compound & space group & method & result \\
\hline
LiRh$_{2}$Zn$_{3}$ & Cmmm & DFT-r2SCAN & Rh-4d N(E$_{F}$) per eV per Rh atom 0.33; Zn-3d N(E$_{F}$) per eV per Zn atom 0.011 \\
Ni$_{7}$Si$_{2}$P$_{5}$ & Pbcn & DFT-r2SCAN & Ni-3d N(E$_{F}$) per eV per Ni atom 0.32; Si-3p N(E$_{F}$) per eV per Si atom 0.25; P-3p N(E$_{F}$) per eV per P atom 0.26 \\
SrLaBi & I4/mmm & r2SCAN+rVV10 & Sr-4d N(E$_{F}$) per eV per Sr atom 0.31; La-5d N(E$_{F}$) per eV per La atom 1.31; La-4f N(E$_{F}$) per eV per La atom 0.14; Bi-6s N(E$_{F}$) per eV per Bi atom 0.005; Bi-6p N(E$_{F}$) per eV per Bi atom 0.072 \\
Sc$_{9}$Ga$_{3}$O$_{2}$ & P-3m1 & DFT-r2SCAN & Sc-3d N(E$_{F}$) per eV per Sc atom 0.73; Ga-4s N(E$_{F}$) per eV per Ga atom 0.002; Ga-4p N(E$_{F}$) per eV per Ga atom 0.050; O-2p N(E$_{F}$) per eV per O atom 0.033 \\
La9Bi5O5 & P4/n & r2SCAN+rVV10 & La-5d N(E$_{F}$) per eV per La atom 0.57; La-4f N(E$_{F}$) per eV per La atom 0.074; Bi-6s N(E$_{F}$) per eV per Bi atom 0.003; Bi-6p N(E$_{F}$) per eV per Bi atom 0.065; O-2p N(E$_{F}$) per eV per O atom 0.026 \\
La3CoCu2 & Pnma & DFT-r2SCAN & La-5d N(E$_{F}$) per eV per La atom 1.04; La-4f N(E$_{F}$) per eV per La atom 0.094; Co-3d N(E$_{F}$) per eV per Co atom 0.70; Cu-3d N(E$_{F}$) per eV per Cu atom 0.085 \\
Mg$_{3}$IrAl$_{3}$Ge$_{2}$ & P-62m & DFT-r2SCAN & Ir-5d N(E$_{F}$) per eV per Ir atom 0.25; Al-3p N(E$_{F}$) per eV per Al atom 0.40; Ge-4s N(E$_{F}$) per eV per Ge atom 0.028; Ge-4p N(E$_{F}$) per eV per Ge atom 0.77 \\
PtAg$_{6}$Au$_{5}$ & C2/m & DFT-r2SCAN & Pt-5d N(E$_{F}$) per eV per Pt atom 0.38; Ag-4d N(E$_{F}$) per eV per Ag atom 0.035; Au-5d N(E$_{F}$) per eV per Au atom 0.091 \\